Computed values

The (10-11) surface of YNbN2 in P63/mmc was studied in r2SCAN, where its work function equals 3.09 eV.